- gas-phase reaction WCl5 + cyclo[OSiH2OSiH2OSiH2OSiH2] → W(OSiH2OSiH2OSiH2OSiH2Cl)Cl4, second reactant: a molecular model of a siloxane ring of four Si; surface modeled: silica: ωB97X-D3(BJ) (remark: the new group bends back onto the metal, which a surface may not allow) W-Cl distance (broken bond, in the product) 5.06 Å, W-Cl Mayer bond order (broken bond, in the product) 0.00, W-O distance (new bond in the product) 1.83 Å, W-O Mayer bond order (new bond in the product) 1.19, Si-Cl distance (new bond in the product) 2.05 Å, Si-Cl Mayer bond order (new bond in the product) 1.15
- an extra Ru atom in amorphous SiBCN with 8% H, charge +1, Fermi level at mid-gap, mean over cells' lowest sites: DD-PBE0 on r2SCAN geometries (remark: not checked against measurements; the glass is a bond-switching model; the guest binds to a flaw of the glass in some cells; the glass settled further in some cells; charge or spin leaves the guest in some cells) solution energy (against a free Ru atom) -3.92 eV